HSE06 hybrid DFT gives the neutral V_Ag defect in tetragonal Ag2Cu3 in P4_2/m, no. 84 (30-atom simulation cell) a density of states N(E) averaged over approximately EF ± 0.4 eV of 0.237 states/eV per atom.
TM gives Cd substituting for Mg (next to 4 Pt and 4 Rh) in Mg3RhPt2 in P-3m1 (1 in 24) a density of states N(E) averaged over approximately EF ± 0.4 eV of 0.246 states/eV per atom.
r2SCAN meta-GGA gives the Ru_Pt defect in L12 Fe3Pt (1/8 substitution) a density of states N(E) averaged over approximately EF ± 0.4 eV of 0.853 states/eV per atom, a spin polarisation of the electronic states near the Fermi level of -71.22 % and a largest on-site spin moment of 3.126 μB.
DFT (PBEsol) predicts that the Cd_In defect in tetragonal SrIr2In2 in I4/mmm, no. 139 (1/10 substitution) has a density of states N(E) averaged over approximately EF ± 0.4 eV of 0.514 states/eV per atom.